DFT results

| formula | symmetry | system | method | result |
|---|---|---|---|---|
| AgIn2Nb | P4/mmm | - | rev-vdW-DF2 | D(E) averaged from about 0.4 eV below to about 0.4 eV above E_F 0.417 states/eV per atom |
| Br3KSr | R-3 | substitutional Se on the Br site, 4.17% Se doping | r²SCAN | net spin magnetisation per cell 1 μ_B; largest single-site spin moment (m_max) 0.767 μ_B |
| L12 Pt3Ag | Pm-3m | Ga substituting for Pt, 16.7% Ga | r²SCAN+rVV10 | D(E) averaged from about 0.4 eV below to about 0.4 eV above E_F 0.524 states/eV per atom |
| Ta3WS6Se2 | Imm2 | Te substituting for Se, 1 in 4 | LDA | D(E) averaged from about 0.4 eV below to about 0.4 eV above E_F 0.523 states/eV per atom |
| Ti2NiAl | P4/mmm | neutral H interstitial, 32-atom cell | PBEsol | D(E) averaged from about 0.4 eV below to about 0.4 eV above E_F 1.010 states/eV per atom |
| γ-CuTi-type AgTi | - | - | mBEEF | D(E) averaged from about 0.4 eV below to about 0.4 eV above E_F 0.526 states/eV per atom |
| BO2SeY | Cmc2_1 | (100) surface, 11.2-Å-thick slab | revTPSS | ionization energy 5.16 eV |
| HfFe5 | F-43m | neutral Hf vacancy, 24-atom cell | N12 | D(E) averaged from about 0.4 eV below to about 0.4 eV above E_F 1.011 states/eV per atom; spin polarisation in the vicinity of the Fermi level -17.38 %; net spin magnetisation per cell 41.66 μ_B; largest single-site spin moment (m_max) 2.737 μ_B |